Computed values

LuGa₃ (space group I4/mmm, No. 139) was studied in HSE06 hybrid DFT, where its calculated VBM–CBM gap equals 0.0 eV. Experimentally, LuGa3 (Pm-3m) has a band gap of 0 eV (a metal, no gap).
Hf₂Co (space group I4/mcm, No. 140) was studied in SevenNet-0 (machine-learned potential), where its lowest zone-center optical phonon frequency (negative if imaginary) equals 51.27 cm⁻¹.